According to rev-vdW-DF2, an ordered monolayer of the carboxylic acid C13H26O2 (R-COOH → RCOO* + ½ H2, R = dodecyl) on pristine Ni(111) (molecules packed at 4.81 per nm², 1 to a cell) (remark: this kind of calculation missed its lab check) has an adlayer thickness from the outermost atom of the uncoated surface to that of the adsorbates, disregarding hydrogen of 15.5 Å.
According to r2SCAN+rVV10, the reaction O-H* + Ga2Cl6 → O-Ga2Cl5* + HCl (first ligand exchange) on hydroxyl-terminated α-Al2O3(0001), 15.3 bridging OH per nm² (cell cross-section 1.37 nm² parallel to the surface) (remark: not checked against measurements; a bond of the adsorbed molecule has already changed) has a reactant adsorption energy (negative if bound) of -2.47 eV.
At the r2SCAN with a full core hole level, an O atom (neighbours Zn at 1.89 Å (which has 4 O), In at 2.19 Å (6 O), In at 2.21 Å (5 O), In at 2.27 Å (5 O); 3.0 Å from the defect) at an O vacancy (charge 0; the missing O was bonded to 3 In and 1 Zn; nearest metals In at 2.0 Å, In at 2.1 Å, Zn at 2.5 Å, In at 2.7 Å and Zn at 2.9 Å) in amorphous InGaZnO_x (In/Ga/Zn molar ratio 3/1/1) (remark: such values missed their lab check; a learned potential made the glass; it may ionize in a larger cell) shows an O K-edge XANES onset shift (same atom, with defect minus without) of -0.84 eV and an O K-edge absorption centroid shift relative to the same atom without the defect of 0.05 eV.
According to r2SCAN molecular dynamics, the recoil ejection of Hf from the surface of reconstructed bare m-HfO2 (001), with O swapped for 2 F at 0.9 nm⁻² (kick along the outward normal to the Hf atom, which has 5 Hf-O and 1 Hf-F bonds to the surface and lies 1.20 Å below the highest atom, 1.06 nm² cell at 0 K, one trajectory after a recoil of 18.36 eV, the departing fragment being the kicked atoms with any ligands that hung on them, less any that have broken away) has a peak force opposing the fragment's departure of 6.34 eV/Å and a Δz at F_max for the departing fragment of 2.70 Å.